First-principles data

According to DFT (LDA), RuRh (P2/m) (remark: doubtful: it includes the strain energy of another functional's geometry) has a formation enthalpy of 0.04 eV per atom.
According to DFT (r2SCAN), RhAg4 (I4/m) (remark: doubtful: it includes the strain energy of another functional's geometry) has a formation enthalpy of 0.15 eV per atom.
According to DFT (PBEsol), MoAlGe (P3212) (+2.4% isotropic strain within the (0001) plane) has a density of states within about 0.2 eV of the Fermi energy of 0.584 states/eV per atom, a strain energy of 18.26 meV/atom and a half-trace of the in-plane stress tensor (compression negative) of 7.864 GPa.
According to DFT (PBEsol), an atomically thin sheet of Pd5AlI2 (+0.75% in-plane uniaxial strain perpendicular to the shortest lattice vector) has a density of states within about 0.2 eV of the Fermi energy of 0.351 states/eV per atom, a strain energy of 0.259 meV/atom and a 2D uniaxial stress σ (positive in tension) of 0.579 N/m.
According to DFT (PBE), an atomically thin sheet of Bi4Se3Te3 (same cell size and shape as Bi4S3Te3) has a lowest zone-centre optic mode frequency (negative when imaginary) of 29.93 cm⁻¹.
According to GW (G₀W₀@PBE), Al2PSb (R3m) (+0.5% isotropic strain within the (0001) plane) has a calculated smallest valence-to-conduction band gap at the same k-point of 1.113 eV.
At the B3LYP level, gallium antimonide shows a calculated smallest valence-to-conduction band gap at the same k-point of 0.891 eV. Measurements on it find a band gap of 0.68 eV (zinc-blende, direct).
According to rVV10+U, MgCd2Zn2S5 (R3m) (under 2 GPa) has an orientationally averaged effective hole mass (harmonic average) of 0.467 m₀.
At the DFT (PBE) level, YIn2AlN4 (I4/mmm) (under 4 GPa) shows a lattice constant a of 4.688 Å, a lattice parameter c of 8.905 Å, a mass density of 6.814 g/cm³, a mean NN distance of 2.151 Å, a shortest Y nearest-neighbour distance of 2.344 Å and a d_max from Y to its first coordination shell of 2.465 Å.
At the DFT (r2SCAN) level, GeC3O8 (C2) (+4.5% isotropic strain within the (001) plane) shows a volume per atom of 9.4 Å^3/atom.
At the DFT (LDA) level, bismuth chloride (Pm-3m) (-2% isotropic strain within the (001) plane) shows a calculated smallest valence-to-conduction band gap at the same k-point of 0.735 eV.
According to DFT (PBE), NiPdSi2 (P21/m) has a volume per atom of 13.7 Å^3/atom.
At the DFT (PBE) level, Pb2HfTiO6 (Pmm2) (remark: doubtful: it includes the strain energy of another functional's geometry) shows a formation enthalpy of -2.37 eV per atom.
At the SevenNet-0 (machine-learned potential) level, cubic perovskite cesium lead chloride (+1.6% isotropic strain within the (001) plane) shows a strain energy of 3.212 meV/atom and a half-trace of the in-plane stress tensor (compression negative) of 0.817 GPa.
According to DFT (r2SCAN), BaMgSe2O7 (Ama2) has a volume per atom of 13.1 Å^3/atom.
According to DFT (PBE), Pd8In3Sn (P-6m2) (under 8 GPa) has a density of states within about 0.4 eV of the Fermi energy of 0.376 states/eV per atom.
At the GLLB-SC level, InGa2Al3P6 (Pm) shows an orientationally averaged effective hole mass (harmonic average) of 0.336 m₀.
According to DFT (PBEsol), LiBiS3 (R-3c) has a formation enthalpy of -0.18 eV per atom.
At the r²SCAN+rVV10 level, Ge2OF2 (C2/m) (-1.5% isotropic strain within the (001) plane) shows a strain energy of 1.383 meV/atom and a half-trace of the in-plane stress tensor (compression negative) of -0.547 GPa.
At the PBE+D3(BJ) level, Hf2SSe3 (P3m1) (-1% isotropic strain within the (0001) plane) shows a strain energy of 2.220 meV/atom and a half-trace of the in-plane stress tensor (compression negative) of -1.528 GPa.
At the DFT (PBE) level, Hf2N2O (Imm2) shows a me* of 0.73 m₀.
According to DFT (PBEsol), B32 LiIn (remark: without LO-TO splitting) has a highest phonon wavenumber at q = 0 (without LO–TO splitting) of 285 cm⁻¹.
At the DFT (PBEsol) level, rhombohedral germanium telluride (+1% isotropic strain within the (0001) plane) shows a calculated energy gap of 0.46 eV. In experiments on unstrained GeTe (R3m), the optical gap is 0.5 eV.
At the DFT (PBE) level, GaAlN2 (P3m1) (-2.25% uniaxial strain along [0001]) shows a calculated energy gap of 2.81 eV.